{"formula": "Ba2Au6SiGe", "sg": "P4mm", "xc": "SOGGA", "atomic volume [Å³ per atom]": 22.0}
{"formula": "AgZnPS₃O", "sg": "P1", "xc": "PBEsol", "ε(0)": 8.8}
{"formula": "YbCuBi", "sg": "P6₃mc", "case": "(101̄0) slab, 15.9 Å slab", "xc": "v2-sregTM", "electronic density of states near the Fermi level (within about 0.2 eV) [states/eV per atom]": 0.189}
{"formula": "ramsdellite titanium dioxide", "sg": "Pnma", "xc": "HSE06", "calculated bandgap [eV]": 4.07, "measured": "TiO2 (phase not stated): band gap = 3.05 eV (above 800 K)"}
{"formula": "Ta₅WCN₅", "sg": "Pm", "case": "neutral Ta vacancy (V_Ta) (site 5 of 5), vs. pure elements, 24 atoms/cell", "xc": "PET-OMAD-S (machine-learned potential)", "defect formation enthalpy ΔHf [eV]": 3.73}
{"formula": "Ti₄InGeN₂", "sg": "P6̄m2", "case": "(112̄0) slab, 7.6 Å slab", "xc": "LDA", "work function φ [eV]": 3.66}
{"formula": "SrIr₂CuGa₄", "sg": "R3̄m", "case": "(112̄0) slab, 8.5 Å slab", "xc": "PBEsol", "remark": "doubtful", "electronic density of states near the Fermi level (within about 0.2 eV) [states/eV per atom]": 0.394}
{"formula": "copper(II) tantalate (CuTa₂O₆)", "sg": "P1̄", "case": "(100) slab, 7.3 Å slab", "xc": "r²SCAN+rVV10", "remark": "not the ground state", "E_vac − E_CBM [eV]": 5.23}
{"formula": "TiCuSb", "sg": "I4/mmm", "case": "(100) slab, 11.6 Å slab", "xc": "r²SCAN+SOC", "work function φ [eV]": 4.40}
{"formula": "SnGe₂", "sg": "I4̄m2", "case": "(100) slab, 6.3 Å layer with hydrogen surface passivation", "xc": "HSE06", "remark": "doubtful: it includes the strain energy of another functional's geometry", "surface energy referenced to the bulk and molecular H₂ [J/m2]": 0.336}
{"formula": "cadmium indate (CdIn₂O₄)", "sg": "I4₁/amd", "case": "substitutional Mg on the Cd site (Mg_Cd), 1/4 substitution", "xc": "r²SCAN+rVV10", "calculated largest eigenvalue gap in the neighborhood of the Fermi level [eV]": 1.773, "calculated E_LUMO − E_HOMO [eV]": 1.773}
{"formula": "Nb3Au", "sg": "Pm-3n", "case": "As substituting for Nb, 1 in 24", "xc": "HSE06", "ΔE_sub [eV]": -0.48}
{"formula": "HfSnS4", "sg": "C2/c", "xc": "rVV10", "remark": "without LO-TO splitting", "highest phonon wavenumber at q = 0 (without LO–TO splitting) [cm-1]": 319}
{"formula": "Nb₃W₄Mo", "sg": "P4mm", "case": "(110) slab, 11.2 Å slab", "xc": "MACE-MPA-0 (machine-learned potential)", "surface energy [J/m2]": 2.70}
{"formula": "Mn₂FeTaO₆", "sg": "R3", "xc": "MS-B86bl", "calculated largest eigenvalue gap in the neighborhood of the Fermi level [eV]": 0.674, "calculated E_LUMO − E_HOMO [eV]": 0.674}
{"formula": "Ni7Au2", "sg": "P-31m", "case": "neutral Ni-on-Au antisite, 27-atom cell, Au-rich", "xc": "LDA", "remark": "doubtful: it includes the strain energy of another functional's geometry", "defect formation enthalpy ΔHf [eV]": -0.20}
{"formula": "TiMoSe4", "sg": "C2/m", "case": "sheet, 2 layers", "xc": "rVV10", "electronic density of states near the Fermi level (within about 0.2 eV) [states/eV per atom]": 0.653}
{"formula": "SrPt₃Ga₂", "sg": "P6/mmm", "xc": "SevenNet-0 (machine-learned potential)", "bulk modulus B [GPa]": 132}
{"formula": "YPt₂In", "sg": "P2₁/m", "case": "(010) slab, 6.5 Å slab", "xc": "r2SCAN", "mean NN distance [Å]": 2.766, "film thickness (nucleus to nucleus) [Å]": 4.426, "min. internuclear distance [Å]": 2.709}
{"formula": "MgPb2SSe2", "sg": "P3m1", "case": "(11-20) surface, 4.1 Å film", "xc": "SCAN+rVV10", "remark": "doubtful: it includes the strain energy of another functional's geometry", "surface energy [J/m2]": 0.31}
{"formula": "Zr2PtSi2Ge", "sg": "Pmn21", "case": "(100) surface, 6.0 Å film", "xc": "HSEsol", "calculated bandgap [eV]": 0.00}
{"formula": "Al₂Te₅", "sg": "C2/m", "case": "2D sheet, 3-layer slab", "xc": "vdW-DF3-opt1", "IP [eV]": 4.92}
{"formula": "MgPd₄Sb", "sg": "C2/m", "case": "neutral Mg vacancy (V_Mg), supercell of 36 atoms", "xc": "PBEsol", "average displacement of first-nearest-neighbor atoms away from the defect site [Å]": -0.044, "maximum host-atom displacement [Å]": 0.116}
{"formula": "CaLa₄Te₅", "sg": "I4/mmm", "xc": "r2SCAN", "electronic density of states near the Fermi level (within about 0.2 eV) [states/eV per atom]": 0.586}
{"formula": "Cs₄Ca₂Cl₄IBr₃", "sg": "Amm2", "xc": "PBEsol", "remark": "doubtful", "direction-averaged hole mass mh (harmonic mean) [mₑ]": 1.587}
{"formula": "FeCoNi6", "sg": "Cmcm", "xc": "HSE06", "remark": "doubtful: it includes the strain energy of another functional's geometry", "CoNi₃–FeNi₃ mixing energy (I4/mmm endmembers as reference) [meV atom⁻¹]": 2.079}
{"formula": "ScFe6Sn6", "sg": "P6/mmm", "case": "Bi substituting for Sn (site 3 of 3), 1 in 18", "xc": "r2SCAN", "ΔE_sub [eV]": 0.66}
{"formula": "Ta₄Mn", "sg": "I4/m", "case": "(110) slab, 15.3 Å slab", "xc": "PBEsol", "electronic density of states near the Fermi level (within about 0.2 eV) [states/eV per atom]": 0.880}
{"formula": "MgMnP", "sg": "P4/nmm", "xc": "r2SCAN", "cell length a [Å]": 3.711, "unit-cell parameter c [Å]": 6.335, "ρ [g cm⁻³]": 4.196, "mean NN distance [Å]": 2.484, "min. internuclear distance [Å]": 2.413}
{"formula": "NiCu₃Al₃", "sg": "R3m", "case": "(112̄0) slab, 6.7 Å slab", "xc": "HSE06", "electronic density of states near the Fermi level (within about 0.2 eV) [states/eV per atom]": 0.312}
{"formula": "TiPd₆Bi", "sg": "P4/mmm", "case": "neutral antisite Ti on the Bi sublattice (Ti_Bi), supercell of 32 atoms", "xc": "r2SCAN", "average displacement of first-nearest-neighbor atoms away from the defect site [Å]": -0.102, "maximum host-atom displacement [Å]": 0.142}
{"formula": "gallium (Ga)", "sg": "Cmcm", "case": "(010) slab, 16.0 Å slab", "xc": "r²SCAN+D3(BJ)", "electronic density of states near the Fermi level (within about 0.2 eV) [states/eV per atom]": 0.357}